ZrSnS2Te2, P substituting for S (next to 2 Sn and 1 Zr) in a sheet, 1 in 12 | SOGGA | calculated HOMO-LUMO gap 0.000 eV